Within HSE06, the HgTl4S2(100) surface in P-1 (film 15.5 angstroms in thickness) is found to have a theoretical band gap of 1.67 eV.